Calculated properties

fluorinated wurtzite ZnO(10-10), with 11.9 F per nm², surface Zn atom (bonded to O and 2 F, and to O of the adsorbate; 0.3 Å below the adsorbate-free surface's top heavy atom) beside intact adsorbed hexafluoroacetylacetone (enol), coverage 0.75 per nm²
functional: r2SCAN on r2SCAN+rVV10 geometries
remark: the surface is metastable, as it has a lower form; at best metastable, as a reacted form is lower; a bond of the surface opens
Bader charge of Zn (ground state): 1.43 e
Bader charge of Zn (with the core hole, counting its charge): 2.03 e